Computed values

We ran transition-state theory on HSE06-D3(BJ)//r2SCAN+rVV10 on the reaction MoOCl4 → MoOCl4* (with its Mo=O added across a bond of the surface's Si, which opens) on amorphous SiO2 after drying, with exposed, strained Si and a free OH coverage of 1.4 per nm² (10 Pa gas pressure, 1.45 nm² cell) (remark: r2SCAN+rVV10 missed its lab check on sticking probabilities; one patch of a glass that a learned potential made; the product can fall back, so it assumes a further step that takes 1 s; the slab has a lower form; with estimated vibrations) and found that its log10(r_net / s⁻¹) per site at 150 °C, competing reactions neglected is 2.0, its log10(r_net / s⁻¹) per site at 250 °C, competing reactions neglected is -0.9, its log10(r_net / s⁻¹) per site at 350 °C, competing reactions neglected is -2.9 and its log10(r_net / s⁻¹) per site at 450 °C, competing reactions neglected is -4.4.